Computed values

At the rev-vdW-DF2 level, SiH3CH3* → SiH2CH3* + H* on TaSi2(10-12), Si-terminated, 7.9 CH3O nm⁻² precoverage (surface cell area 1.53 nm²) (remark: this method missed its lab check on clean surfaces' barriers; the surface itself rearranges; the layer rearranges into a higher form than its reference, and a lower one may exist; an adsorbed state may be short-lived; the layer rearranges into a lower form than its reference; the layer has a lower arrangement that the search missed; counts from the reactant's rearranged layer; the top may be too high, as its layer is in a higher form than the reactant's; the search may have missed a lower arrangement of the layer; may include a further rebuilding of the surface; the barrier may be far too high, as the top wasn't joined to the reactant; no saddle, as the path falls straight to the products) shows a highest energy on the proposed pathway, referenced to products adsorbed on separate slabs of 0.34 eV.

According to r²SCAN+rVV10//rev-vdW-DF2, the reaction H2O2* → 2 OH* on Mo(110) precovered with 1.7 PhEt per nm² (1.75 nm² cell, PhEt: ethylbenzene) (remark: the same calculation in rev-vdW-DF2 missed its lab check on clean surfaces' barriers; the search may have missed a lower arrangement of the layer; no saddle, as the path falls straight to the products; a reactant or product has no intact minimum) has a highest energy on the proposed pathway, referenced to products adsorbed on separate slabs of 5.48 eV and an apparent barrier along the proposed path, referenced to the gas-phase reactant of -0.86 eV.